r²SCAN on r²SCAN+rVV10 geometries run on clean Ge(100)-p(2×2) surface with asymmetric dimers, surface Ge atom (bonded to H and 3 Ge; 0.4 Å below the adsorbate-free surface's top heavy atom) beside the adsorbed product of the step NH3 → NH2* + H* (NH3 dissociates at a bond to H), adsorbate coverage of 0.78 per nm² (remark: the product may have lower forms) finished: Bader charge of Ge (ground state) = 0.29 e, Bader charge of Ge (with the core hole, counting its charge) = 0.00 e